| crystal | space group | case | expt. | theory | remark | result |
|---|---|---|---|---|---|---|
| F | P63/m, No. 176 | under 1 GPa pressure | - | HSE06+D3 | - | theoretical direct gap Eg,dir 6.628 eV |
| 3C-SiC | F-43m | +0.5% biaxial strain in the (110) plane | unstrained SiC (3C, F-43m): smallest direct gap = 6.0 eV (298 K) | HSE06 | - | theoretical direct gap Eg,dir 5.647 eV |
| Rb2MgGeTe4 | I-42m, No. 121 | under biaxial strain of -1.6% in the (100) plane | - | r²SCAN | doubtful | direction-averaged optical dielectric constant 5.819; zero-frequency electronic refractive index (directional average) 2.412 |
| Fe3Zn | Cmmm | - | - | r²SCAN | - | magnetic moment 1.92 μB per atom |